Computed values

Crystal & Symmetry & Functional & Remark & E$_{mix}$ (ref. NaCl and NaF, both Fm$\bar{3}$m) [meV per atom] \\
\hline
Na$_{4}$ClF$_{3}$ & Pm$\bar{3}$m & DFT-PBEsol & doubtful: the cell and its end members may not have kept one structure & 119.4 \\